Simulation summary

compound, space group, system, method, remark, result
rutile (TiO2), -, "point defect Co(Ti), total spin moment of 4 μB in the -1 charge state and 3 μB in the -2 charge state", HISS, "the spin is unsure; depends on the cell's size; such barriers missed their lab check, and real ones can be far lower", "E_b,n (classical, CC diagram, q = -1 before capture) 0.88 eV; ΔE_b for e⁻ capture (Marcus), initial charge state -1 0.75 eV"
HfZrO4, Pc, "vacancy of Hf, net spin 1 μB at charge -1 and 0 μB at charge -2", HISS, "such barriers missed their lab check, and real ones can be far lower", "E_b,n (classical, CC diagram, q = -1 before capture) 0.99 eV; ΔE_b for e⁻ capture (Marcus), initial charge state -1 0.85 eV"
β-Ga2O3, -, "point defect Mo(Ga), Ga site, CN = 6 (O), d_avg = 2.00 Å, M = 0 μB (q = +3), 1 μB (q = +2), metastable at q = +3", r²SCAN, "such barriers missed their lab check, and real ones can be far lower", "E_b,n (classical, CC diagram, q = +3 before capture) 0.60 eV; ΔE_b for e⁻ capture (Marcus), initial charge state +3 0.64 eV"
monoclinic ZrO2, P2_1/c, "point defect N(O), O site, CN = 3 (Zr), d_avg = 2.09 Å, M = 1 μB (q = +4), 0 μB (q = +3), metastable at q = +4", HSE, "it has rearranged away from the named sites; one charge is never the lowest (negative U); the spin is unsure; such barriers missed their lab check, and real ones can be far lower", "E_b,n (classical, CC diagram, q = +4 before capture) 1.59 eV; ΔE_b for e⁻ capture (Marcus), initial charge state +4 1.19 eV"
InGaZnO4, P2/m, "interstitial O next to interstitial O, with its cations ordered, net spin 0 μB at charge 0 and 1 μB at charge -1, in a metastable form at charge 0", HISS, "a lower electronic state was found; it has rearranged away from the named sites; one charge is never the lowest (negative U); the pair isn't bound at some charges; one vibration describes it poorly; such barriers missed their lab check, and real ones can be far lower", "E_b,n (classical, CC diagram, q = 0 before capture) 1.05 eV; height of the crossing point above the initial-state minimum in the configuration coordinate diagram, hole capture at q = -1 0.16 eV"
cubic Y2O3, -, "point defect V(Y), at the Y site with 6 O neighbors (average distance 2.28 Å), spin moment 2 μB in the +1 charge state and 1 μB in the 0 charge state", HISS, "the carrier changes its orbital on the way; the host also self-traps holes; from an extrapolated curve; such barriers missed their lab check, and real ones can be far lower", "height of the crossing point above the initial-state minimum in the configuration coordinate diagram, hole capture at q = 0 0.00 eV"
monoclinic HfO2, P2_1/c, "C(O)-Sn(Hf) complex, O site, CN = 4 (Hf), d_avg = 2.20 Å, M = 2 μB (q = 0), 1 μB (q = -1), metastable at q = 0", HISS, "one charge is never the lowest (negative U); from an extrapolated curve; such barriers missed their lab check, and real ones can be far lower", "E_b,n (classical, CC diagram, q = 0 before capture) 1.17 eV"
GaN, -, "Fe(Ga)-V(Ga) complex, total magnetic moment 6 μB for q = -2 and 5 μB for q = -3, metastable configuration at q = -3", HISS, "the spin is unsure; from an extrapolated curve; such barriers missed their lab check, and real ones can be far lower", "height of the crossing point above the initial-state minimum in the configuration coordinate diagram, hole capture at q = -3 1.58 eV"